Computed values

[optB88-vdW//rev-vdW-DF2] H-transfer step from adsorbed CH2CC to the W(110) surface, CH2CC* → CHCC* + H* (remark: the same calculation in rev-vdW-DF2 missed its lab check): Ea from the adsorbed reactant = 0.92 eV
[rev-vdW-DF2] reaction Ir(Me-amd)(CO)2* → Ir(CH3NC(CH3)NCH2)(CO)2* + H* on Ir(111), Me-amd: N,N'-dimethylacetamidinate (remark: this method missed its lab check; the barrier may be too low, as DFT didn't follow the whole path): Ea from the adsorbed reactant = 0.47 eV, transition-state energy referenced to the vapor-phase reactant = -2.92 eV